Simulation summary

We ran r²SCAN on B2 ScZn and found that its net magnetic moment μ is 0.00 μB/atom.
When HfZr in P4/mmm is calculated with r²SCAN, the net magnetic moment μ is 0.00 μB/atom.
We ran r²SCAN on Al2 C1 Ti6 in No. 225 and found that its net magnetic moment μ is 0.26 μB/atom.
We ran r2SCAN+D4 on orpiment (As₂S₃) and found that its net magnetic moment μ is 0.00 μB/atom.
We ran r²SCAN on Ta63ReN64 in I4/mmm (remark: the magnetic order is undecided) and found that its net magnetic moment μ is 0.02 μB/atom.
When marcasite FeTe2 in Pnnm is calculated with r2SCAN+rVV10, the net magnetic moment μ is 0.00 μB/atom.
When Y₃Fe₂Ga₃O₁₂ garnet is calculated with r2SCAN+U, the net magnetic moment μ is 0.00 μB/atom.
When Ge1 O8 Sn6 in No. 186 is calculated with r²SCAN, the net magnetic moment μ is 0.00 μB/atom.